{"compound": "bare Si(111)-(2×2) surface with adatoms", "system": "neutral Te atom on Si's site, 1.54 nm² supercell", "method": "HSE06-D3(BJ)//r2SCAN+rVV10", "remark": "r2SCAN+rVV10 missed its lab check; includes a rearrangement of the surface; its electronic state is in doubt", "E_seg (layer 6 → adatom site), negative if favorable [eV]": -2.94, "energy of segregation from the sixth to the first (top) atomic layer at a site carrying an adatom, negative when favourable [eV]": -2.02, "sixth-to-top-layer segregation energy for the threefold site, negative if favorable [eV]": -2.35, "energy change on moving the atom from the sixth layer to the second layer [eV]": -1.11, "segregation energy from the sixth atomic layer to the third atomic layer, negative if favourable [eV]": -0.69}
{"compound": "Ca:Hf₀.₅Zr₀.₅O₂ in the antipolar Pbca phase, 6.25 cation% Ca, with compensating V_O on 3.12% of O sites", "system": "in-plane cell vectors of the polar phase's (111) plane scaled by 0% biaxial strain, own orientation of lowest energy, one special quasi-random Hf₁₅Zr₁₅Ca₂O₆₂ cell", "method": "LDA", "remark": "not checked against measurements", "calculated band gap Eg (counting any defect levels) [eV]": 3.67}
{"compound": "perovskite SrTiO3 with 4 Ca for Sr and 4 Hf for Ti in 8 formula units", "system": "one quasi-random cell, stress-free, space group P1, pseudocubic axes a ≤ b ≤ c", "method": "r2SCAN+rVV10", "remark": "not checked against measurements", "cell length a [Å]": 3.944, "b [Å]": 3.947, "lattice constant c [Å]": 3.953, "cell volume per formula unit [Å^3]": 61.53}
{"compound": "gaseous Mo(CO)5(PF3)", "system": "name: pentacarbonyl(trifluorophosphine)molybdenum", "method": "binary-encounter-Bethe (BEB) theory on G0W0 levels//ωB97X-D3(BJ)", "remark": "not checked against measurements", "peak electron-impact TICS [Å²]": 26.3, "electron impact energy at maximum σ_ion [eV]": 92}
{"compound": "non-crystalline Ga-Zn oxide of metal composition Ga:Zn = 5:1", "system": "O atom (neighbours Ga at 1.78 Å (which has 4 O), Ga at 1.83 Å (6 O); 3.28 Å from the defect) at an O vacancy holding one H (charge +1; as H on metal; the missing O was bonded to 3 Ga; nearest metals Ga at 1.6 Å, Ga at 1.9 Å, Ga at 3.0 Å, Ga at 3.2 Å and Ga at 3.6 Å)", "method": "r2SCAN ΔSCF", "remark": "not checked against measurements; a learned potential made the glass; includes a lasting rearrangement of the glass; without the cell's charged background, about 0.2 eV higher per unit of positive charge", "EB(O 1s) − ⟨EB(O 1s, defect-free film)⟩ [eV]": -1.25}
{"compound": "reaction GaF₃(g) + SiHCl₃(g) → Ga(SiCl₃)F₂(g) + HF(g)", "method": "PW6B95-D3(BJ)//ωB97X-D3(BJ)", "remark": "not checked against measurements", "enthalpy of reaction at 298 K [kJ/mol]": 42.7}
{"compound": "Co", "space_group": "P63/mmc", "system": "under a constant hydrostatic tension of 2 GPa, in tension along [0001], other stresses relaxed, stress and strain counted from the hydrostatic state", "method": "PBEsol", "remark": "past the first instability in PBEsol", "true tensile stress σ at ε = 12.5% [GPa]": 32.3, "true tensile stress σ at ε = 15% [GPa]": 35.2, "true tensile stress σ at ε = 17.5% [GPa]": 37.2, "true tensile stress σ at ε = 20% [GPa]": 38.4, "true tensile stress σ at ε = 22.5% [GPa]": 38.8, "true tensile stress σ at ε = 25% [GPa]": 38.9}
{"compound": "a Si dangling bond (backed by two O and one Si) with added F near the interface of SiO2 on Si(001) (model 2)", "system": "0.9 Å into the amorphous SiO2 from interface 1", "method": "HSE06", "remark": "one site in one model; the defect moves or rebonds away from this site; the site was built around H, so may be tight; a lower structure may be missing; not checked against measurements", "defect binding energy (positive if binding is favorable) relative to F_i placed 7.2 Å inside the Si, with the Fermi energy at the VBM of Si [eV]": 1.56, "binding energy with respect to the fluorine interstitial 7.2 Å deep in the silicon (positive when bound) for a Fermi level in the middle of the silicon band gap [eV]": 2.68, "fluorine binding energy relative to its interstitial position 7.2 Å into the silicon (Fermi energy at the conduction-band minimum of Si, positive if favourable) [eV]": 3.09}
{"compound": "hydroxylated (111)-oriented slab of bixbyite In₂O₃ with 3.4 bridged OH groups per nm²", "system": "Ta atom (in C8H24N4Ta; bonded to 4 N, and to O of the surface) of the adsorbed product of the step O-H* + Ta(NMe2)5 → O-Ta(NMe2)4* + HNMe2, θ = 0.56 nm⁻²", "method": "PBEsol ΔSCF on r2SCAN+rVV10 geometries", "remark": "its lab check passed, but had no case like this; its calibration, in a metal, may not carry over; the product may have lower forms; less sure for a transition metal in a compound", "EB(Ta 4f7/2) (adsorbate-free surface E_vac = 0, calibrated to one experimental line) [eV]": 28.87}
{"compound": "clean germanium (001) 2×1 surface under an equibiaxial in-plane strain of −3.0%", "system": "neutral Te atom on Ge's site, 1.20 nm² supercell", "method": "HSE06-D3(BJ)//r2SCAN+rVV10", "remark": "r2SCAN+rVV10 missed its lab check; its electronic state is in doubt; may include the trapping of the dopant's carrier", "E_seg(9→3), inter-row site, negative = favourable [eV]": -1.24}
{"compound": "formation of SiF₂(ONH₂)(SiH₃) and H₂ from SiHF₂(SiH₃) and NH₂OH in aqueous solution", "system": "undissociated solutes at 1 mol L⁻¹ in pure water, no explicit solvent molecules", "method": "ωB97M-V/C-PCM//B3LYP-D4", "remark": "checked against only a few measurements", "reaction Gibbs energy ΔrG at 25 °C [kJ/mol]": -84.1}
{"compound": "reaction Al(EtCp)(CH3)2* → Al(CH3)2* + (EtCp)* on Al/Ru-terminated RuAl(110)", "method": "harmonic transition-state theory on RPBE//rev-vdW-DF2", "remark": "further bonds break past the saddle", "log10 of the reverse rate constant in s⁻¹ at 300 °C, per site at unit coverages": 5.7, "log₁₀ of the surface reaction probability per collision from the gas phase at 300 °C": -1.8}
{"compound": "a-In–Ga–Zn–O with cation ratio In:Ga:Zn = 3:1:1", "system": "O atom (bonded to 3 In and 1 Zn; 3.00 Å from the defect) at an O vacancy holding one H (charge -1; as H on metal; the missing O was bonded to 2 In and 1 Ga; nearest metals In at 2.0 Å, Ga at 2.2 Å, In at 2.3 Å, In at 3.4 Å and Ga at 3.6 Å)", "method": "r2SCAN", "remark": "not checked against measurements; a learned potential made the glass; metals trap two of the electrons, and in HSE06 such forms are almost never as stable as charge +1; without the cell's charged background, about 0.2 eV higher per unit of positive charge; with the core hole its sign may differ", "O 1s XPS binding energy shift (initial-state approximation) referenced to the mean of all O sites in the defect-free film [eV]": -0.09, "ΔEB(O 1s, initial state) with respect to the same site in the defect-free cell [eV]": -0.04}
{"compound": "one Ne atom on free-standing monolayer 1H-WSe2 with one Se vacancy in the upper face", "method": "HSE06-D3(BJ) on r2SCAN+rVV10 geometries", "remark": "r2SCAN+rVV10 missed its lab check on the few such cases measured; bonds of the sheet break open; new bonds form within the sheet; partly strain, at r2SCAN+rVV10's lattice constant", "relative energy of the membrane-crossing TS (free gas + sheet = 0) [eV]": 7.01, "barrier to pass through the sheet from the upper-side physisorption well [eV]": 7.07, "maximum energy along the penetration path relative to the in-pore well [eV]": 4.58}
{"compound": "ZrCl₄ on α-Al₂O₃(0001) after chlorination, with terminal Cl at 5.1/nm² and bridging OH at 5.1/nm²", "system": "molecular adsorption, coverage 0.73 nm⁻²", "method": "ωB97M-V//r2SCAN+rVV10", "remark": "not checked against measurements", "Ead (negative values indicate attraction to the surface) [eV]": -0.46}
{"compound": "OH/NH-terminated β-Si₃N₄(0001) (6.0 OH/nm², 6.0 NH/nm²)", "system": "etch step (*N)2(*NH)Si(OH) + HF(g) + NH3(g) → (*N)(*NH)SiF(OH) + *NH + NH3(g) (HF breaking the Si-N back bond (to *N), with NH3 as the proton's relay), cell area 1.50 nm²", "method": "transition-state theory on r2SCAN+rVV10", "remark": "this method missed its lab check on barriers; a higher saddle may lie on the way; a proton is already shared or passed in the adsorbed state; the saddle covers only a later part of the step; the surface is metastable, as it has a lower form", "base-10 logarithm of the first-order rate constant in s⁻¹ for reaction of the adsorbed reactant at 25 °C": -10.6, "base-10 logarithm of the first-order rate constant in s⁻¹ for reaction of the adsorbed reactant at 250 °C": -0.1, "base-10 logarithm of the first-order rate constant in s⁻¹ for reaction of the adsorbed reactant at 600 °C": 5.5}
{"compound": "the gas-phase ion-pair formation e⁻ + AuCl(PMe3) → Au(PMe3)⁺ + Cl⁻ + e⁻", "method": "CCSD(T)//ωB97X-D3(BJ)", "remark": "not checked against measurements", "Eth (thermochemical, 0 K) [eV]": 6.73}
{"compound": "amorphous InGaZnO4 (cooled at 3 K/ps)", "system": "O atom (neighbours Ga at 1.83 Å (which has 4 O), Zn at 1.98 Å (5 O), Zn at 2.02 Å (4 O), In at 2.24 Å (6 O); 2.24 Å from the defect) at an O vacancy (charge +2; the missing O was bonded to 2 Ga and 2 Zn; nearest metals Ga at 2.1 Å, Zn at 2.2 Å, Zn at 2.3 Å, Ga at 2.4 Å and In at 3.4 Å)", "method": "LAK with a full core hole on r2SCAN geometries", "remark": "such values missed their lab check; a learned potential made the glass", "oxygen K-edge absorption threshold shift ΔE relative to the same atom in the absence of the defect [eV]": -0.43, "centre-of-gravity shift of the O K-edge absorption spectrum with respect to the same atom in the defect-free cell [eV]": -0.34}
{"compound": "monoclinic ZrO2", "space_group": "P21/c", "system": "Ir on Zr's site, net spin 0 μB at charge -1 and 1 μB at charge -2", "method": "DD-r2SCAN", "remark": "a lower electronic state was found; one charge is never the lowest (negative U); the host also self-traps holes; such values missed their lab check", "vertical PL energy, valence band hole captured by the defect at q = -2 [eV]": 1.62}
{"compound": "cubic Y2O3", "space_group": "Ia-3", "system": "Si on Y's site next to interstitial O, in its lowest form at each charge", "method": "r2SCAN", "remark": "not checked against measurements", "relaxation volume for q = -1, EF at the VBM [Å^3]": 3.6, "relaxation volume in charge state -1 with the Fermi level at the conduction band minimum [Å^3]": -0.8, "minimum dE_f/dε over defect orientations for biaxial tensile strain in the (001) plane, q = -1, EF at the VBM [meV/%]": -60, "(dE_f/dε_∥)_max over orientations, (001) biaxial strain, tension positive, q = -1, EF = E_VBM [meV/%]": -12, "rate of change of the formation energy with uniaxial-stress tensile strain along [110], q = -1, Fermi energy at the valence band edge, lowest value over orientations [meV/%]": -94, "maximum strain derivative of the defect formation energy over orientations, uniaxial tension along [110], charge state -1, Fermi level at the VBM [meV/%]": 77}
{"compound": "Ni₃Al", "space_group": "Pm-3m", "system": "site-exchange disorder, LRO parameter S = 0.74 (S = 1 ordered, S = 0 random), ferromagnetic starting moments, static lattice, direction-averaged, two-current model with spin channels in parallel", "method": "r2SCAN + Kubo-Greenwood on PBEsol geometries", "remark": "not checked against measurements; the extrapolation to zero broadening is over 20% unsure; spin mixing could raise it; spin-orbit coupling, which is left out, would probably raise it; functionals differ widely on it; any ferromagnetism of this host is weak, and may not be real; this functional tends to overestimate metals' moments", "residual resistivity ρ0 [uOhm cm]": 53.4}
{"compound": "the gas-phase dissociative ionization e⁻ + ScCl3(NMe3) → ScCl3⁺ + NMe3 + 2 e⁻", "method": "PBE0-D3(BJ)//ωB97X-D3(BJ)", "remark": "not checked against measurements", "Eth (thermochemical, 0 K) [eV]": 12.55}
{"compound": "polar orthorhombic (Pca21) Hf0.5Zr0.5O2 with Mg on 6.25% of the cation sites and compensating vacancies on 3.12% of the O sites", "system": "(111) film at +2% biaxial strain, one quasi-random Hf15Zr15Mg2O62 cell, uniform polarization reversal with the polar and spacer layers swapping roles", "method": "HSE06 on r2SCAN+rVV10 geometries", "remark": "not checked against measurements", "ferroelectric switching barrier [meV per formula unit]": 38.3}
{"compound": "a-GeS₂", "system": "reaction S-S + H2 → S-H + H-S of one molecule with one S-S bond, at one 2.06 Å bond picked for a low transition state, for a low product and as typical, with the attacked S bonded to 1 S and 1 Ge, and the leaving S to 1 S and 1 Ge at an angle of 101° to the bond", "method": "r2SCAN+rVV10", "remark": "a learned potential made the glass; other bonds change too", "ZPE(TS) − ZPE(free gas) − ZPE(empty glass) [eV]": 0.08}